{"formula": "monoclinic Ga2O3", "case": "potassium substitutional on gallium, 4i Wyckoff site, 6 O neighbours, mean distance 2.00 Å", "xc": "HSE06", "K displacement from the ideal lattice site, charge state 0 [Å]": 0.35}